Calculated properties

Compound, Functional, Remark, D_0 [eV]
gas-phase dissociation IrCp(CO)(NMe3) → Ir(CO)(NMe3) + Cp, B2GP-PLYP-D3(BJ)//ωB97X-D3(BJ), not checked against measurements, 3.19